Crystal	Case	Theory	Remark	Thermodynamically stable charge state for all Fermi levels in the gap of amorphous InGaZnO4 [e]
hafnium on the gallium site near the interface of a-HfO2 on a-InGaZnO4	interface 1, depth 6.1 Å into a-InGaZnO4, 4 oxygen neighbors	r²SCAN	one site in one model; shallow levels aren't counted	1